Simulation summary

Formula; Symmetry; System; Method; Result
tetragonal CaGa4; I4/mmm; (100) face, 8.6 Å thin film; DFT (LDA); work function Φ 4.2 eV
monoclinic NiAl2; C2/m; (100) face, 12.8 Å thin film; DFT (LDA); work function Φ 4.5 eV
TeSO4; Cc; neutral O vacancy (site 1 of 4), 24-atom cell, from the pure elements; DFT (r2SCAN); formation enthalpy 2.8 eV
cubic ordered Hf0.5Ti0.5F3; Fm-3m; O at the F position, on 1 of 24 sublattice sites; DFT (PBEsol); "electronic DOS in a window of about ±0.4 eV centered on the Fermi energy 0.425 states/eV per atom; DOS spin polarization near EF 97.63 %; total magnetic moment per cell 7 Bohr magnetons; largest atomic spin magnetic moment 1.282 Bohr magnetons"